| crystal | space group | system | functional | remark | total (electronic + ionic) dielectric constant | experimental value |
|---|---|---|---|---|---|---|
| BaSr3Zn4O8 | Pm | - | r2SCAN | - | 14.4 | - |
| rhombohedral RbLaIn2Cl6 | No. 146 | -0.8% biaxial strain in the (10-10) plane | PBEsol | - | 12.0 | - |
| triclinic In3BiTa4O16 | No. 1 | - | PBEsol | - | 28.3 | - |
| cubic BeZn3Te4 | No. 215 | - | PBEsol | - | 10.7 | - |
| tetragonal LaLiOSe | No. 129 | - | r2SCAN | - | 16.8 | - |
| monoclinic YAgTe2 | No. 10 | - | r2SCAN | - | 16.1 | - |
| hexagonal MgCdZnSe3 | No. 186 | - | PBEsol | doubtful | 9.5 | - |
| monoclinic K4H2ClBr | No. 10 | at 6 GPa | r²SCAN+D3(BJ) | - | 4.5 | - |
| tetragonal NaLi2AgI4 | No. 121 | -4.5% uniaxial strain along [110], other dimensions held | PBEsol | - | 5.1 | - |
| orthorhombic FrAuS | No. 63 | - | r²SCAN+D3(BJ)-ATM | - | 7.7 | - |
| monoclinic Na2YScSe3S | No. 6 | - | PBEsol | - | 16.0 | - |
| orthorhombic LiAuS | No. 67 | - | PBEsol | - | 10.0 | - |
| YWN3 | R3c | - | PBEsol | - | 74.7 | - |
| orthorhombic Hf3PbO8 | No. 71 | -3% biaxial strain in the (001) plane, other dimensions held | PBEsol | - | 24.6 | - |
| chalcopyrite MgSiP2 | - | +1% uniaxial strain along [110] | PBEsol | doubtful | 11.5 | - |
| zinc blende BP | - | +1.5% shear strain between [001] and [110] | PBEsol | - | 9.5 | unstrained BP (zincblende, F-43m): static permittivity 11 (300 K) |
| monoclinic KClF2 | No. 12 | - | r2SCAN | - | 5.7 | - |
| tetragonal BaSe3 | No. 113 | - | r2SCAN | - | 13.7 | - |
| monoclinic LiSbO2 | No. 15 | - | PBEsol | - | 9.5 | - |
| tetragonal ordered Sr0.5Ca0.5O | No. 141 | - | PBEsol | - | 23.7 | - |
| AlBiO3 | C2/m | - | PBEsol | - | 21.5 | AlBiO3 (rhombohedral, R3c): static permittivity 94.2 (ceramic, 298 K) |
| monoclinic Cd4Mg2Se5Te | No. 8 | - | PBEsol | doubtful | 9.6 | - |
| tetragonal Be2Cd3Te5 | No. 119 | - | r2SCAN | - | 10.2 | - |
| tetragonal NaLi2BrI2 | No. 139 | at 1 GPa | r2SCAN | - | 15.4 | - |